DFT results

Be₂SnGeP₄ (I4̄) / G₀W₀@r2SCAN (with r2SCAN's spin-orbit coupling added) / calculated G0W0+SOC direct band gap 1.97 eV / calculated Eg,dir − Eg (G0W0+SOC) 0.19 eV
La10MgTi7O30 (P3) / G₀W₀@r2SCAN (with r2SCAN's spin-orbit coupling added) / calculated G0W0+SOC direct band gap 4.57 eV / calculated Eg,dir − Eg (G0W0+SOC) 0.05 eV